First-principles data

With DFT (r2SCAN), we obtain for AgTaO3 [P4/mbm] a least Grüneisen parameter of a zone-centre line above 50 cm⁻¹ of -0.29, a highest zone-centre line's Grüneisen parameter of 0.93, a highest zone-centre line's slope with pressure of 4.36 cm⁻¹ per GPa, a highest vibration at Γ, without the longitudinal shift of 887 cm⁻¹, a slope with pressure of the highest Raman-active line of 7.18 cm⁻¹ per GPa and a bulk modulus under hydrostatic pressure of 188 GPa.

With DFT (r2SCAN), we obtain for NaScAs₂O₇ [C2, no. 5] a least Grüneisen parameter of a zone-centre line above 50 cm⁻¹ of -1.89, a highest zone-centre line's Grüneisen parameter of 0.69, a highest zone-centre line's slope with pressure of 6.40 cm⁻¹ per GPa, a highest vibration at Γ, without the longitudinal shift of 918 cm⁻¹, a slope with pressure of the highest Raman-active line of 6.40 cm⁻¹ per GPa and a bulk modulus under hydrostatic pressure of 100 GPa.